Simulation summary

Task: estimate the r2SCAN+rVV10 result for a substrate-free Hf0.5Zr0.5O2 film with a thickness of 8 cation layers, cut parallel to the (001) plane of the polar Pca21 crystal (polar axis c, Hf and Zr in alternate planes, 1×2 cell, with 1 × (O²⁻ added on the positive face and O²⁻ taken off on the negative face) per 53 Å² cell) (remark: not checked against measurements; the k-mesh can miss a band edge).
Answer: ionisation energy (polarization's positive face) 7.09 eV, ionisation energy (polarization's negative face) 7.51 eV, electron affinity (polarization's positive face) 3.56 eV, electron affinity (polarization's negative face) 3.98 eV and calculated band gap (counting any surface states) 3.53 eV

Q: What does one-shot HSE06 on r2SCAN+rVV10 orbitals and geometries give for a free-standing (111) film of 5 cation layers cut from monoclinic (P21/c) HfO2 (1×2 cell, bare) (remark: not checked against measurements; the k-mesh can miss a band edge)?
A: The ionisation energy (mean of both faces) is 7.93 eV, the electron affinity (mean of both faces) is 2.17 eV and the calculated band gap (counting any surface states) is 5.76 eV.

Task: estimate the one-shot HSE06 on r2SCAN+rVV10 orbitals and geometries result for a free-standing (111) film of 8 cation layers cut from polar orthorhombic (Pca21) ZrO2 (polar axis c, with 1 × (F⁻ added on the positive face and O replaced by F on the negative face) per 46 Å² cell) (remark: this method missed its lab check; the k-mesh can miss a band edge).
Answer: ionisation energy (from the bulk band edge, polarization's positive face) 8.15 eV and ionisation energy (from the bulk band edge, polarization's negative face) 7.86 eV